SiGe3N4O2 (P1)
functional: r2SCAN+D3(BJ)-ATM
harmonic mean of the directional hole effective masses: 1.645 m₀
max. Γ phonon freq. (computed cell): 964.1 cm^-1
mixing energy relative to Ge₂N₂O and Si₂N₂O in the Cc structure: -4.273 meV per atom

PbBi₂S₄ (R-3m)
functional: mBEEF
harmonic mean of the directional hole effective masses: 0.648 m₀

BeGePAs (I212121)
functional: DFT-r2SCAN
harmonic mean of the directional hole effective masses: 0.240 m₀
shear modulus (VRH average): 63.87 GPa
Young's modulus E in the Hill approximation: 152.8 GPa
Poisson's ratio (Voigt–Reuss–Hill average): 0.196
polycrystalline P-wave velocity: 6.356 km s⁻¹

RbGaO₂ (I-42d)
functional: N12
harmonic mean of the directional hole effective masses: 3.674 m₀

AsOCl (P4/nmm)
functional: BLYP+D3
remark: doubtful
harmonic mean of the directional hole effective masses: 1.216 m₀

PtO₂F₂ (P-1)
functional: TASK
harmonic mean of the directional hole effective masses: 3.561 m₀

MgVO₂ (C2/m)
functional: WC
remark: doubtful: the gap is so narrow that the bands may be inverted
harmonic mean of the directional hole effective masses: 2.721 m₀

NaZnP (P-6m2)
functional: AM05
harmonic mean of the directional hole effective masses: 0.255 m₀